r2SCAN meta-GGA run on Al3 Fe1 Sc3 Si2 in P-62m finished: 3p orbital population per Si atom (occupied states) = 3.2, centre of gravity of the occupied Si 3p states with respect to the Fermi energy = -3.14 eV
r2SCAN meta-GGA run on Co1 Cr2 Mn1 Se6 in R3 finished: 3d orbital population per Co atom (occupied states) = 7.7, centre of gravity of the occupied Co 3d states with respect to the Fermi energy = -1.65 eV, 3d orbital population per Mn atom (occupied states) = 5.3, centre of gravity of the occupied Mn 3d states with respect to the Fermi energy = -3.44 eV, 3d orbital population per Cr atom (occupied states) = 4.8, centre of gravity of the occupied Cr 3d states with respect to the Fermi energy = -2.42 eV
r2SCAN+U run on NiHfAsO6 in P42nm finished: 3d orbital population per Ni atom (occupied states) = 8.1, centroid of the occupied Ni 3d PDOS (E_VBM = 0) = -3.54 eV, 5d orbital population per Hf atom (occupied states) = 1.7, centroid of the occupied Hf 5d PDOS (E_VBM = 0) = -3.79 eV, 4s orbital population per As atom (occupied states) = 0.6, centroid of the occupied As 4s PDOS (E_VBM = 0) = -9.72 eV
r2SCAN+U run on Ni2Si(P2O7)2 in C2/c finished: 2p orbital population per O atom (occupied states) = 5.1, centroid of the occupied O 2p PDOS (E_VBM = 0) = -3.52 eV